[PBEsol] Cu_4/θ-TaN(0001) with 1 ML NH occupying the next N sites, lowest-lying isomer found, unreacted with the support (remark: the same calculation in r2SCAN+rVV10 missed its lab check; an idealized termination): average adatom–adatom binding energy per atom of the cluster, isolated-adatom reference (positive = attractive) = 0.37 eV, E_(N−1) + E1 − EN (adsorbed clusters and isolated adatom) = 0.44 eV, formation energy per atom relative to the bulk metal = 1.68 eV, energy released per atom on forming the adsorbed cluster from free gas-phase atoms (positive if exothermic) = 2.40 eV, fragmentation energy, N → 2 + 2 atoms, both fragments adsorbed = 1.66 eV
[ωB97M-V//ωB97X-D3(BJ)] gas-phase dissociative electron attachment e⁻ + GaMe(OH)2 → Ga(OH)2⁻ + CH3 (remark: not checked against measurements): reaction threshold energy from thermochemistry at 0 K = 1.15 eV
[rev-vdW-DF2//r2SCAN+rVV10] α-cristobalite SiO2(101) with 4.9 single silanols per nm², reaction O-H* + GaMe3 → O-GaMe2* + CH4 (first ligand exchange), 1.63 nm² cell (remark: r2SCAN+rVV10 missed its lab check on barriers): surface reaction barrier from the adsorbed reactant, E_act = 0.66 eV, ΔE‡ measured from the infinitely separated reactants = 0.01 eV, ΔE‡_rev (adsorbed products) = 1.55 eV, energetic span δE, max(Ej − Ei) with state j after state i, desorption included = 0.66 eV
[rev-vdW-DF2] MoF6 adsorbed on the H-precovered (7.3 nm⁻²), Si-terminated (112) surface of tetragonal MoSi2, in-plane cell area 1.24 nm² (remark: the surface itself rearranges; the layer rearranges into a higher form than its reference, and a lower one may exist; a ligand has nearly left the adsorbed molecule): shortest F-Si distance (adsorbate F, surface Si) = 1.69 Å, max. Mo-F bond length (adsorbate) = 2.38 Å
[HISS] interstitial H near the interface of amorphous Al2O3 on amorphous InGaZn4O7, 1.5 Å into the amorphous Al2O3 from interface 2, bonded to 1 O at charge +1, bonded to 2 In at charge -1 (remark: one site in one model; one charge is only metastable; its depth differs with its charge; the same calculation in HSE06 missed its lab check): +1/-1 CTL referenced to the VBM of amorphous InGaZn4O7 = 3.92 eV
[r2SCAN-D4/SMD//B3LYP-D4 with 12 explicit outer waters] ligand-exchange equilibrium [Ru(H2O)6]³⁺ + SO4²⁻ ⇄ [Ru(SO4)(H2O)5]⁺ + H2O in aqueous medium, ligand, in any protonation state: sulfate (remark: the same calculation in ωB97M-V/SMD missed its lab check; the method's mean absolute error on like measurements is 1.9 log units; a structure keeps a stray imaginary mode): log10 of the stability constant at 25 °C = 5.2
[B2GP-PLYP-D3(BJ)//ωB97X-D3(BJ)] the gas-phase dissociation ReO2H → Re(O)H + O (remark: not checked against measurements; a ground state's spin is unsure): BDE at 0 K = 6.90 eV
[HSE06 (relaxed in HSE06)] amorphous indium gallium oxide (In:Ga = 1:1 in atomic ratio) with interstitial oxygen, at a site where it rests at charge 0 as a peroxide ion, with O bonded to Ga at 1.93 Å, and O bonded to Ga at 1.87 Å, Ga at 1.91 Å (remark: a learned potential made the glass; not checked against measurements, and a related check on crystals missed; one site in one model): effective Hubbard correlation energy U of the defect = -0.36 eV
[r2SCAN] bixbyite In2O3 in Ia-3, cubic, Be substitutional on In, Wyckoff position 24d, coordinated by 6 O at an average distance of 2.19 Å: shortest Be–O bond length, q = -1 = 1.61 Å, off-centre displacement of the Be atom at charge -1 = 0.76 Å
[scalar-relativistic CCSD(T)] an isolated pair of neutral Ru and Te atoms, lowest electronic state found, relative to the separate atoms (remark: not checked against measurements): potential energy of interaction with the atoms 1 Å apart = 262.4 eV, potential energy of interaction with the atoms 1.1 Å apart = 171.7 eV, potential energy of interaction with the atoms 1.2 Å apart = 111.6 eV, potential energy of interaction with the atoms 1.3 Å apart = 72.35 eV, potential energy of interaction with the atoms 1.4 Å apart = 45.90 eV, potential energy of interaction with the atoms 1.5 Å apart = 28.28 eV
[r2SCAN-D4/SMD//B3LYP-D4 with no outer waters] aqueous conversion of [Al(OH)3(H2O)2] (trigonal bipyramidal, singlet) to [Al(OH)3(H2O)] (tetrahedral, singlet), atom balance closed with H2O(liq) (remark: not checked against measurements): change in standard Gibbs free energy at 25 °C = -1.0 kJ/mol
[ωB97M-V/SMD//B3LYP-D4 with 12 explicit outer waters] aqueous-phase complexation reaction Ti(OH)4(H2O)2 + H2PO2⁻ + H⁺ ⇌ Ti(H2PO2)(OH)3(H2O)2 + H2O, ligand, in any protonation state: hypophosphite (remark: not checked against measurements, and ωB97M-V/SMD's mean absolute error on binding constants is 1.8 log units): log10 equilibrium constant (25 °C) = 9.5, standard reaction Gibbs energy at 25 °C = -54.2 kJ/mol
[LC-ωPBE-D3(BJ)/SMD//B3LYP-D4] wet chemical oxidation of the Si-Si bond in silicon (cluster model SiH(SiH3)2-SiH3) by aqueous HO2⁻, 3 extra explicit H2O, [etchant] = 1 M, multistep oxidation pathway (remark: this method missed its lab check; the change with temperature is unreliable): lg(k/s⁻¹) per bond from Eyring theory at 80 °C and c(etchant) = 1 mol/L = 2.2
[RPBE//r2SCAN+rVV10] W(110) with 3.5 F/nm² on the terrace, etch step *WF + *F → WF2(g) (the W is an adatom, and takes F from the terrace), surface area of 1.13 nm² per cell (remark: not checked against measurements): E_act = 0.47 eV, barrier for the reverse step, starting from the adsorbed products = 0.60 eV
[HSE06-D3(BJ)//r2SCAN+rVV10 with a CCSD(T) cluster correction] (110)-oriented silicon in which every top surface atom carries one H atom, etch step (*Si)(*SiH)2SiH + HF(g) → (*Si)(*SiH)SiHF + *SiH2 (HF breaking the Si-Si chain bond), simulation cell of 1.25 nm² (remark: not checked against measurements): adsorption energy E_ads before reaction (negative = exothermic) = -0.10 eV, energy change on forming the product from the separated reactants = -0.19 eV
[RPBE//rev-vdW-DF2] CHNH2(ads) → CNH2(ads) + H(ads) on the Mo(110) surface (remark: not checked against measurements): ΔE of reaction with adsorbates at infinite separation = -0.54 eV
[PBEsol on r2SCAN+rVV10 geometries] rutile-type TiO2 with 2 substitutional Al on the Ti sublattice and 1 vacancy on the O sublattice per 16-formula-unit cell, lowest arrangement found, (100) film at 0% biaxial strain, space group Fmm2, the ideal rutile cell's axes (remark: not checked against measurements; functionals give different space groups): mean O Born charge Z* parallel to a = -2.73 e, average Z*bb(O) = -2.73 e, average Born effective charge of O along the c axis = -3.44 e
[optB88-vdW//rev-vdW-DF2] elementary step CHNH2* → NH2* + CH* on Si-terminated RhSi(011) in the MnP structure (b < a < c setting) (remark: the same calculation in rev-vdW-DF2 missed its lab check): forward activation barrier from the adsorbed reactant = 0.89 eV
[LAK on r2SCAN geometries] underdense amorphous InGaZnO4 of density 5.24 g/cm³, O atom (bonded to 1 In and 2 Ga; 3.71 Å from the defect) at interstitial H (charge -1; as a hydroxyl; nearest metals Zn at 2.5 Å, Ga at 2.5 Å, In at 2.6 Å, In at 2.7 Å and Zn at 3.0 Å) (remark: such values missed their lab check; a learned potential made the glass; metals trap two of the electrons, and in HSE06 such forms are almost never as stable as charge +1; includes a lasting rearrangement of the glass): C_Q (e²qQ/h) of ¹⁷O = 5.11 MHz
[scalar-relativistic CCSD(T)] neutral Ba atom interacting with a neutral Ta atom in vacuum, spin-polarized (unrestricted), lowest state found (remark: less sure, as one determinant describes the pair poorly; unlike r2SCAN's): number of unpaired electrons (nα − nβ) at r = 2 Å = 1, number of unpaired electrons (nα − nβ) at r = 2.2 Å = 1
[transition-state theory on r2SCAN+rVV10 (no better than guessing on published processes)] clean ruthenium (0001) versus OH-terminated amorphous SiO2 (4.1 OH/nm²), initial uptake of (1-ethyl-1,4-cyclohexadiene)(ethylbenzene)ruthenium after the inhibitor butanal (100 Pa; a full layer wherever it stays), precursor supplied at 10 Pa (remark: this method missed its lab check on sticking probabilities; first steps on ideal surfaces, not a film's selectivity; one patch of a glass that a learned potential made; the limits are for a further step that takes 1 s or no time; the reference surface relaxed to a lower form; the slab has a lower form; this approach missed its lab check on selectivity; uptake on Ru(0001) is rough; uptake on SiO2 is rough): lower bound on the orders of magnitude by which uptake is faster on Ru(0001) than on SiO2 at 150 °C = -19.5, lower bound on the orders of magnitude by which uptake is faster on Ru(0001) than on SiO2 at 250 °C = -16.3, lower bound on the orders of magnitude by which uptake is faster on Ru(0001) than on SiO2 at 350 °C = -13.6, upper limit of log10 of the uptake rate on Ru(0001) over that on SiO2 at 150 °C = -15.1, upper limit of log10 of the uptake rate on Ru(0001) over that on SiO2 at 250 °C = -9.1, upper limit of log10 of the uptake rate on Ru(0001) over that on SiO2 at 350 °C = -6.0
[PBE0-D3(BJ)/SMD//B3LYP-D4] aqueous cleavage of the Ga-O bond of Ga(OH)2(H2O)-OIn(OH)2(H2O) (a cluster model of an oxide of In, Ga, Zn or Sn, such as IGZO or ITO) by HF with H3O⁺, route starting with metal binding of the new group, in 1 M pre-associated etchant with 3 extra explicit solvent waters (remark: this method missed its lab check; in ωB97M-V/SMD it lies below a neighboring minimum, so is no barrier from that side; includes the metal's uptake of water; the metal may hold too few waters; forms with a further bridge, which can be much lower, were left out): ΔG‡ for Ga-O cleavage with H transfer via TS3 measured from the separated reactants at 25 °C = -63.0 kJ/mol
[r2SCAN with spin–orbit coupling + Boltzmann transport with a constant mean free path] D022 TaNi3, structure optimized with r2SCAN (remark: the same calculation in r2SCAN missed its lab check): low-field Hall coefficient R0 for H ∥ a at T = 295 K = 1.30 ×10⁻¹⁰ m³/C, ordinary weak-field Hall coefficient at 295 K with the field along the c axis (negative for electron-like carriers) = 0.434 ×10⁻¹⁰ m³/C, ordinary RH at 295 K (low-field limit, directional average, negative if electron-like) = 1.01 ×10⁻¹⁰ m³/C
[ωB97M-V//ωB97X-D3(BJ)] gaseous CoCl⁻, anion of: cobalt monochloride: spin multiplicity of the lowest electronic state = 4